Calculated properties

Ca3MgIn4 (P4/mmm, no. 123)
functional: DFT (PBEsol)
bulk modulus: 39 GPa

La2PdZn (P21/m, no. 11), (0 1 0) facet, 9.2 Å film
functional: DFT (PBEsol)
density of states within about 0.2 eV of the Fermi level: 0.876 states/eV per atom

V5Cr (Cmmm, no. 65)
functional: DFT (PBEsol)
density of states within about 0.4 eV of the Fermi level: 1.413 states/eV per atom

Cu15IrAl16O32 (R-3m, no. 166)
functional: r2SCAN meta-GGA
largest spin moment on one atom: 0.926 μB

ordered Zn0.375Cd0.625S (Pm, no. 6)
functional: HSE06 hybrid DFT
calculated band gap: 2.43 eV

Ca2Ni3As4 (P4mm, no. 99), phosphorus-on-arsenic substitution (5-fold site), 1 in 16
functional: r2SCAN meta-GGA
lattice constant a: 4.047 Å
lattice constant c: 9.585 Å
mean distance from the doped site to its 5 nearest neighbours: 2.258 Å
change in volume per atom: -0.775 %

HgZn5Se6 (R3, no. 146), neutral interstitial zinc, 24-atom cell
functional: r2SCAN meta-GGA
largest shift of a host atom: 1.177 Å

BaLa2S4 (I-42d), Sb substituting for S, 1 in 16
functional: SevenNet-0+D3(BJ) (machine-learned potential)
substitution energy: 3.56 eV

WMo8 (I4/mmm, no. 139)
functional: v2-sregTM
density of states within about 0.4 eV of the Fermi level: 0.620 states/eV per atom

AuCuIn (I4mm, no. 107), zinc-on-copper substitution, 1 in 9
functional: DFT-LDA
remark: doubtful: it includes the strain energy of another functional's geometry
substitution energy: -0.12 eV

Y2C3N6 (C2/m, no. 12), samarium-on-yttrium substitution, 1 in 6
functional: RS-DDH
calculated gap between filled and empty levels: 2.955 eV
net spin moment of the cell: 5 μB
largest spin moment on one atom: 4.925 μB

Pd3AsSe (C2/m, no. 12), (0 0 1) facet, 19.2 Å film
functional: DFT (PBEsol)
calculated band gap: 0.00 eV

B2 CoGa, sodium-on-gallium substitution, 1 in 16
functional: r2SCAN meta-GGA
density of states within about 0.4 eV of the Fermi level: 0.444 states/eV per atom

TaMoS3Se (Pmc21, no. 26), 2D form, 2 layers
functional: r2SCAN+D3(BJ)
cleavage energy: 0.48 J/m²

VNi2Ga (P4/mmm, no. 123)
functional: PET-OMat-S (machine-learned potential)
remark: without LO-TO splitting
top optical phonon: 266 cm⁻¹

Y2PdGa (P4/mmm, no. 123), germanium-on-gallium substitution, 1 in 8
functional: r2SCAN+SOC
remark: doubtful: it includes the strain energy of another functional's geometry
substitution energy: -0.28 eV

ZrI2Cl (Amm2), neutral I vacancy (site 3 of 3), 32-atom cell, from the pure elements
functional: DFT-LDA
remark: doubtful: it includes the strain energy of another functional's geometry
defect formation energy: 3.62 eV

MgNb2Ir2 (P4/mbm, no. 127)
functional: r2SCAN+SOC
density of states within about 0.2 eV of the Fermi level: 0.608 states/eV per atom

ordered CdS0.6Se0.4 (C2, no. 5), neutral selenium antisite on the sulfur site (site 1 of 2), 30-atom cell, from the pure elements
functional: PET-OMat-S+D3(BJ) (machine-learned potential)
defect formation energy: 0.28 eV

W4Mo3 (C2/m, no. 12), (1 1 0) facet, 4.3 Å film
functional: r2SCAN meta-GGA
work function: 4.56 eV

Ba8Rh3Ag (R-3m), neutral Ba interstitial, 24-atom cell
functional: DFT (PBEsol)
density of states within about 0.4 eV of the Fermi level: 0.681 states/eV per atom

LaTlSSe (R3m), (11-20) surface, 6.4 Å film
functional: HSE06 hybrid DFT
calculated band gap: 2.03 eV

Hf4InGa (P4/mcc), neutral In vacancy, 24-atom cell
functional: DFT (PBEsol)
density of states within about 0.4 eV of the Fermi level: 0.998 states/eV per atom

Ca2MgZnN (P4/mmm)
functional: DFT-LDA
remark: doubtful: the cell and its end members may not have kept one structure
energy of mixing from Ca3ZnN and Mg3ZnN in the Pm-3m structure: -8.571 meV/atom

Ru2CuAl3 (Cmmm)
functional: HSE06 hybrid DFT
density of states within about 0.2 eV of the Fermi level: 0.231 states/eV per atom

AuZn5 (P-62m, no. 189), (10-10) facet, 4.1 Å film
functional: r2SCAN+SOC
work function: 4.12 eV

PtSe4 (P21/c, no. 14), 2D form, 2 layers
functional: HSE06+D3(BJ)
ionization potential: 5.21 eV

Hf3Ta2S2Se8 (Cm, no. 8), 2D form, 2 layers
functional: rVV10
density of states within about 0.2 eV of the Fermi level: 0.376 states/eV per atom

MoCo3 (I4/mmm, no. 139), neutral cobalt antisite on the molybdenum site, 32-atom cell, Mo-rich
functional: PET-OMat-S (machine-learned potential)
defect formation energy: 0.56 eV

SrNiF6 (R-3m, no. 166), (11-20) facet, 7.1 Å film
functional: HSE06 hybrid DFT
mean distance to the nearest neighbour: 1.862 Å
distance between the film's outermost nuclei: 6.111 Å
shortest distance between two atoms: 1.743 Å

keatite (silicon(IV) oxide) (P43212, no. 96), neutral oxygen vacancy defect (site 1 of 3), 36-atom cell
functional: HSE06 hybrid DFT
mean outward shift of the defect site's first shell of neighbours: -0.313 Å
largest shift of a host atom: 0.412 Å

MgPtTe (F-43m, no. 216), neutral magnesium antisite on the platinum site, 24-atom cell, from the pure elements
functional: DFT-LDA
remark: doubtful: it includes the strain energy of another functional's geometry
defect formation energy: 1.96 eV